Calculated properties

1. monoclinic ordered CuAlTe₁.₅Se₀.₅ (C2, #5), element: Al: DFT-r2SCAN average Al 2p3/2 screening shift 0.53 eV